DFT results

According to r2SCAN meta-GGA, Bi2IrO6 (R-3) has a ρ of 9.88 g/cc, an energy relative to the most stable decomposition products of 124 meV atom⁻¹, a cohesive energy of 4.13 eV/atom and an electronic DOS g(EF) of 0.42 per eV per atom.
At the HSE06 hybrid DFT level, K2Bi3Sc2TiOs3O18 (P3, No. 143) shows a calculated E_gap of 1.44 eV.